| Formula | Symmetry | System | Functional | Remark | Result | lab value |
|---|---|---|---|---|---|---|
| Ag$_{2}$InGaTe$_{4}$ | I$\bar{4}$ | temperature: 300 | Boltzmann equation in r2SCAN | - | average lattice thermal conductivity at room temperature from the Boltzmann transport equation with r2SCAN 1.67 W/m-K; lowest directional κ$_{L}$ at room temperature (r2SCAN, phonon BTE) 1.67 W/m-K; κ$_{L}$ anisotropy (max/min) at room temperature from the r²SCAN phonon BTE 1.01; average phonon linewidth-to-frequency ratio at room temperature from the Boltzmann transport equation with r2SCAN 3.98 %; wave-like tunneling fraction of the lattice thermal conductivity at room temperature from the Boltzmann transport equation with r2SCAN 4.65 % | - |
| AlSi$_{3}$C$_{3}$N | P3m1 | temperature: 300, grain: 20 | Boltzmann equation in r2SCAN | - | average lattice thermal conductivity at room temperature from the Boltzmann transport equation with r2SCAN 306.50 W/m-K; lowest directional κ$_{L}$ at room temperature (r2SCAN, phonon BTE) 226.19 W/m-K; κ$_{L}$ anisotropy (max/min) at room temperature from the r²SCAN phonon BTE 1.53; average phonon linewidth-to-frequency ratio at room temperature from the Boltzmann transport equation with r2SCAN 0.15 %; wave-like tunneling fraction of the lattice thermal conductivity at room temperature from the Boltzmann transport equation with r2SCAN 0.04 %; direction-averaged κ$_{L}$ (r2SCAN, 300 K, 20 nm grains) 28.6 W/m-K | - |
| Sr$_{2}$HfSe$_{4}$ | Pbam | temperature: 300 | Boltzmann equation in r2SCAN+rVV10 | - | average lattice thermal conductivity at room temperature from the Boltzmann transport equation with r2SCAN 1.56 W/m-K; lowest directional κ$_{L}$ at room temperature (r2SCAN, phonon BTE) 0.86 W/m-K; κ$_{L}$ anisotropy (max/min) at room temperature from the r²SCAN phonon BTE 2.88; average phonon linewidth-to-frequency ratio at room temperature from the Boltzmann transport equation with r2SCAN 6.26 %; wave-like tunneling fraction of the lattice thermal conductivity at room temperature from the Boltzmann transport equation with r2SCAN 16.00 % | - |
| Mg$_{2}$ZnO$_{3}$ | Immm | temperature: 300 | Boltzmann equation in r2SCAN | - | average lattice thermal conductivity at room temperature from the Boltzmann transport equation with r2SCAN 17.30 W/m-K; smallest principal value of the lattice thermal conductivity tensor at room temperature calculated with the r²SCAN functional 15.4 W/m-K; κ$_{L}$ anisotropy (max/min) at room temperature from the r²SCAN phonon BTE 1.31; average phonon linewidth-to-frequency ratio at room temperature from the Boltzmann transport equation with r2SCAN 1.91 %; wave-like tunneling fraction of the lattice thermal conductivity at room temperature from the Boltzmann transport equation with r2SCAN 3.07 % | - |
| HfTiS$_{6}$ | Pm | temperature: 300 | Boltzmann equation in r2SCAN+rVV10 | - | average lattice thermal conductivity at room temperature from the Boltzmann transport equation with r2SCAN 7.96 W/m-K; vdW-corrected r2SCAN phonon thermal conductivity κ$_{ph}$ in the direction of poorest heat conduction at room temperature 1.51 W/m-K; κ$_{L}$ anisotropy (max/min) at room temperature from the r²SCAN phonon BTE 9.62; mean fractional phonon linewidth ⟨Γ/ω⟩ at room temperature from vdW-corrected r²SCAN 2.4 %; wave-like tunneling fraction of the lattice thermal conductivity at room temperature from the Boltzmann transport equation with r2SCAN 2.00 % | - |
| Se$_{5}$S | C2/c | temperature: 300 | Boltzmann equation in r2SCAN+rVV10 | - | average lattice thermal conductivity at room temperature from the Boltzmann transport equation with r2SCAN 0.81 W/m-K; lowest directional κ$_{L}$ at room temperature (r2SCAN, phonon BTE) 0.38 W/m-K; κ$_{L}$ anisotropy (max/min) at room temperature from the r²SCAN phonon BTE 4.31; average phonon linewidth-to-frequency ratio at room temperature from the Boltzmann transport equation with r2SCAN 4.80 %; wave-like tunneling fraction of the lattice thermal conductivity at room temperature from the Boltzmann transport equation with r2SCAN 17.81 % | - |
| InLaBa₃P₄ | P4̄3n, No. 218 | temperature: 300 | Boltzmann equation in r2SCAN | - | average lattice thermal conductivity at room temperature from the Boltzmann transport equation with r2SCAN 0.59 W/m-K; lowest directional κ$_{L}$ at room temperature (r2SCAN, phonon BTE) 0.59 W/m-K; κ$_{L}$ anisotropy (max/min) at room temperature from the r²SCAN phonon BTE 1.00; mean fractional phonon linewidth ⟨Γ/ω⟩ at room temperature from r²SCAN 4.2 %; relative coherence contribution to the lattice thermal conductivity at room temperature (r2SCAN) 47 % | - |
| MgAs$_{2}$O$_{6}$ | P$\bar{3}$1m | temperature: 300 | Boltzmann equation in r2SCAN | - | average lattice thermal conductivity at room temperature from the Boltzmann transport equation with r2SCAN 19.65 W/m-K; lowest directional κ$_{L}$ at room temperature (r2SCAN, phonon BTE) 9.37 W/m-K; κ$_{L}$ anisotropy (max/min) at room temperature from the r²SCAN phonon BTE 2.64; average phonon linewidth-to-frequency ratio at room temperature from the Boltzmann transport equation with r2SCAN 0.89 %; wave-like tunneling fraction of the lattice thermal conductivity at room temperature from the Boltzmann transport equation with r2SCAN 1.44 % | - |
| ZnIn$_{2}$GeN$_{4}$ | I$\bar{4}$ | temperature: 300, grain: 20 | Boltzmann equation in r2SCAN+rVV10 | - | average lattice thermal conductivity at room temperature from the Boltzmann transport equation with r2SCAN 41.04 W/m-K; lowest directional κ$_{L}$ at room temperature (r2SCAN, phonon BTE) 38.53 W/m-K; κ$_{L}$ anisotropy (max/min) at room temperature from the r²SCAN phonon BTE 1.10; average phonon linewidth-to-frequency ratio at room temperature from the Boltzmann transport equation with r2SCAN 0.37 %; wave-like tunneling fraction of the lattice thermal conductivity at room temperature from the Boltzmann transport equation with r2SCAN 0.18 %; average lattice thermal conductivity at room temperature for a grain size of 20 nm (r2SCAN+rVV10) 6 W/m-K | - |
| YAgTe$_{2}$ | P3m1 | temperature: 300 | Boltzmann equation in r2SCAN | - | average lattice thermal conductivity at room temperature from the Boltzmann transport equation with r2SCAN 0.96 W/m-K; lowest directional κ$_{L}$ at room temperature (r2SCAN, phonon BTE) 0.70 W/m-K; κ$_{L}$ anisotropy (max/min) at room temperature from the r²SCAN phonon BTE 1.56; average phonon linewidth-to-frequency ratio at room temperature from the Boltzmann transport equation with r2SCAN 6.05 %; wave-like tunneling fraction of the lattice thermal conductivity at room temperature from the Boltzmann transport equation with r2SCAN 12.02 % | - |
| BiInSi$_{2}$Te$_{6}$ | R3 | temperature: 300 | Boltzmann equation in r2SCAN+rVV10 | - | average lattice thermal conductivity at room temperature from the Boltzmann transport equation with r2SCAN 1.74 W/m-K; lowest directional κ$_{L}$ at room temperature (r2SCAN, phonon BTE) 0.77 W/m-K; κ$_{L}$ anisotropy (max/min) at room temperature from the r²SCAN phonon BTE 2.86; average phonon linewidth-to-frequency ratio at room temperature from the Boltzmann transport equation with r2SCAN 2.00 %; wave-like tunneling fraction of the lattice thermal conductivity at room temperature from the Boltzmann transport equation with r2SCAN 5.00 % | - |
| LaGaTeO$_{6}$ | P312 | temperature: 300 | Boltzmann equation in r2SCAN | - | average lattice thermal conductivity at room temperature from the Boltzmann transport equation with r2SCAN 7.19 W/m-K; smallest principal value of the lattice thermal conductivity tensor at room temperature calculated with the r²SCAN functional 6.50 W/m-K; κ$_{L}$ anisotropy (max/min) at room temperature from the r²SCAN phonon BTE 1.16; average phonon linewidth-to-frequency ratio at room temperature from the Boltzmann transport equation with r2SCAN 1.49 %; wave-like tunneling fraction of the lattice thermal conductivity at room temperature from the Boltzmann transport equation with r2SCAN 3.11 % | - |
| CsNbMoTe4 | Pbcm | temperature: 300 | Boltzmann equation in r2SCAN | - | average lattice thermal conductivity at room temperature from the Boltzmann transport equation with r2SCAN 1.96 W/m-K; lowest directional κ$_{L}$ at room temperature (r2SCAN, phonon BTE) 0.52 W/m-K; κ$_{L}$ anisotropy (max/min) at room temperature from the r²SCAN phonon BTE 5.47; average phonon linewidth-to-frequency ratio at room temperature from the Boltzmann transport equation with r2SCAN 1.10 %; wave-like tunneling fraction of the lattice thermal conductivity at room temperature from the Boltzmann transport equation with r2SCAN 4.00 % | - |
| AlC$_{2}$P | I$\bar{4}$2d | temperature: 300, grain: 20 | Boltzmann equation in r2SCAN | - | average lattice thermal conductivity at room temperature from the Boltzmann transport equation with r2SCAN 233.31 W/m-K; lowest directional κ$_{L}$ at room temperature (r2SCAN, phonon BTE) 220.16 W/m-K; κ$_{L}$ anisotropy (max/min) at room temperature from the r²SCAN phonon BTE 1.09; average phonon linewidth-to-frequency ratio at room temperature from the Boltzmann transport equation with r2SCAN 0.20 %; wave-like tunneling fraction of the lattice thermal conductivity at room temperature from the Boltzmann transport equation with r2SCAN 0.00 %; direction-averaged κ$_{L}$ (r2SCAN, 300 K, 20 nm grains) 22.8 W/m-K | - |
| CeHfTaO$_{6}$ | P312 | temperature: 300 | Boltzmann equation in r2SCAN | without scattering by spins | average lattice thermal conductivity at room temperature from the Boltzmann transport equation with r2SCAN 5.67 W/m-K; smallest principal value of the lattice thermal conductivity tensor at room temperature calculated with the r²SCAN functional 4.60 W/m-K; κ$_{L}$ anisotropy (max/min) at room temperature from the r²SCAN phonon BTE 1.34 | - |
| AlTiSbO$_{6}$ | P4$_{2}$nm | temperature: 300 | Boltzmann equation in r2SCAN | - | average lattice thermal conductivity at room temperature from the Boltzmann transport equation with r2SCAN 15.56 W/m-K; smallest principal value of the lattice thermal conductivity tensor at room temperature calculated with the r²SCAN functional 15.1 W/m-K; κ$_{L}$ anisotropy (max/min) at room temperature from the r²SCAN phonon BTE 1.08; average phonon linewidth-to-frequency ratio at room temperature from the Boltzmann transport equation with r2SCAN 1.32 %; wave-like tunneling fraction of the lattice thermal conductivity at room temperature from the Boltzmann transport equation with r2SCAN 3.35 % | - |
| Sr$_{2}$AlNbO$_{6}$ (strontium aluminum niobate) | Fm$\bar{3}$m | temperature: 300 | Boltzmann equation in r2SCAN | - | average lattice thermal conductivity at room temperature from the Boltzmann transport equation with r2SCAN 9.06 W/m-K; smallest principal value of the lattice thermal conductivity tensor at room temperature calculated with the r²SCAN functional 9.10 W/m-K; κ$_{L}$ anisotropy (max/min) at room temperature from the r²SCAN phonon BTE 1.00; average phonon linewidth-to-frequency ratio at room temperature from the Boltzmann transport equation with r2SCAN 2.03 %; wave-like tunneling fraction of the lattice thermal conductivity at room temperature from the Boltzmann transport equation with r2SCAN 8.03 % | - |
| LiAgIn$_{2}$Te$_{4}$ | I$\bar{4}$2m | temperature: 300 | Boltzmann equation in r2SCAN | - | average lattice thermal conductivity at room temperature from the Boltzmann transport equation with r2SCAN 2.54 W/m-K; lowest directional κ$_{L}$ at room temperature (r2SCAN, phonon BTE) 2.03 W/m-K; κ$_{L}$ anisotropy (max/min) at room temperature from the r²SCAN phonon BTE 1.38; mean fractional phonon linewidth ⟨Γ/ω⟩ at room temperature from r²SCAN 2.2 %; wave-like tunneling fraction of the lattice thermal conductivity at room temperature from the Boltzmann transport equation with r2SCAN 2.53 % | - |
| AuAlSnTe$_{4}$ | I$\bar{4}$ | temperature: 300 | Boltzmann equation in r2SCAN+rVV10 | - | average lattice thermal conductivity at room temperature from the Boltzmann transport equation with r2SCAN 0.88 W/m-K; lowest directional κ$_{L}$ at room temperature (r2SCAN, phonon BTE) 0.76 W/m-K; κ$_{L}$ anisotropy (max/min) at room temperature from the r²SCAN phonon BTE 1.24; average phonon linewidth-to-frequency ratio at room temperature from the Boltzmann transport equation with r2SCAN 3.07 %; wave-like tunneling fraction of the lattice thermal conductivity at room temperature from the Boltzmann transport equation with r2SCAN 6.04 % | - |
| CoAl$_{3}$O$_{6}$ | R3 | temperature: 300, grain: 20 | Boltzmann equation in r2SCAN | - | average lattice thermal conductivity at room temperature from the Boltzmann transport equation with r2SCAN 35.81 W/m-K; lowest directional κ$_{L}$ at room temperature (r2SCAN, phonon BTE) 34.79 W/m-K; κ$_{L}$ anisotropy (max/min) at room temperature from the r²SCAN phonon BTE 1.09; average phonon linewidth-to-frequency ratio at room temperature from the Boltzmann transport equation with r2SCAN 0.57 %; wave-like tunneling fraction of the lattice thermal conductivity at room temperature from the Boltzmann transport equation with r2SCAN 0.77 %; direction-averaged κ$_{L}$ (r2SCAN, 300 K, 20 nm grains) 10.2 W/m-K | - |
| Cs$_{2}$Cd$_{3}$SnSe$_{6}$ | C2/c | temperature: 300 | Boltzmann equation in r2SCAN+rVV10 | - | average lattice thermal conductivity at room temperature from the Boltzmann transport equation with r2SCAN 0.31 W/m-K; lowest directional κ$_{L}$ at room temperature (r2SCAN, phonon BTE) 0.25 W/m-K; κ$_{L}$ anisotropy (max/min) at room temperature from the r²SCAN phonon BTE 1.37; mean fractional phonon linewidth ⟨Γ/ω⟩ at room temperature from vdW-corrected r²SCAN 6.5 %; proportion of κ$_{lat}$ due to interband phonon tunnelling at room temperature (r2SCAN with vdW interactions) 53 % | - |
| ZnSb2 | Pna21 | temperature: 300 | Boltzmann equation in r2SCAN | - | average lattice thermal conductivity at room temperature from the Boltzmann transport equation with r2SCAN 6.94 W/m-K; lowest directional κ$_{L}$ at room temperature (r2SCAN, phonon BTE) 6.20 W/m-K; κ$_{L}$ anisotropy (max/min) at room temperature from the r²SCAN phonon BTE 1.24; average phonon linewidth-to-frequency ratio at room temperature from the Boltzmann transport equation with r2SCAN 0.79 %; wave-like tunneling fraction of the lattice thermal conductivity at room temperature from the Boltzmann transport equation with r2SCAN 0.77 % | - |
| wurtzite cadmium telluride | - | temperature: 300 | Boltzmann equation in r2SCAN | - | average lattice thermal conductivity at room temperature from the Boltzmann transport equation with r2SCAN 4.77 W/m-K; lowest directional κ$_{L}$ at room temperature (r2SCAN, phonon BTE) 4.61 W/m-K; κ$_{L}$ anisotropy (max/min) at room temperature from the r²SCAN phonon BTE 1.10; average phonon linewidth-to-frequency ratio at room temperature from the Boltzmann transport equation with r2SCAN 2.64 %; wave-like tunneling fraction of the lattice thermal conductivity at room temperature from the Boltzmann transport equation with r2SCAN 1.07 % | CdTe (zincblende, F-43m): thermal conductivity 6 W/(m K) |
| SrRu$_{2}$H$_{6}$ | Pnma | temperature: 300 | Boltzmann equation in r2SCAN | - | average lattice thermal conductivity at room temperature from the Boltzmann transport equation with r2SCAN 4.35 W/m-K; lowest directional κ$_{L}$ at room temperature (r2SCAN, phonon BTE) 4.13 W/m-K; κ$_{L}$ anisotropy (max/min) at room temperature from the r²SCAN phonon BTE 1.11; average phonon linewidth-to-frequency ratio at room temperature from the Boltzmann transport equation with r2SCAN 7.50 %; wave-like tunneling fraction of the lattice thermal conductivity at room temperature from the Boltzmann transport equation with r2SCAN 7.00 % | - |